According to rev-vdW-DF2, MoO(acac)2(OH) adsorbed on Mo(111) (acac: acetylacetonate) (remark: close to its periodic image, so may depend on the cell's size) has a nearest-neighbour distance from adsorbate Mo to surface Mo of 2.56 Å, a minimum adsorbate–surface C–Mo distance of 2.31 Å, a minimum adsorbate–surface O–Mo distance of 2.01 Å, a longest C–C bond in the adsorbed species of 1.50 Å, a length of the longest C-O bond within the adsorbed species of 1.45 Å and a length of the longest Mo-O bond within the adsorbed species of 2.29 Å.

According to rev-vdW-DF2, MoOCl4(ads) on Mo3Si(110) (Si-term., 3.0 N(CH3)2/nm² preadsorbed) (1.35 nm² cell) has a nearest-neighbour distance from adsorbate Mo to surface Mo of 2.52 Å, a minimum adsorbate–surface Mo–Si distance of 2.52 Å, a minimum adsorbate–surface Cl–Mo distance of 2.49 Å, a minimum adsorbate–surface Cl–Si distance of 2.25 Å, a minimum adsorbate–surface O–Si distance of 1.70 Å and a minimum adsorbate–surface O–Mo distance of 2.14 Å.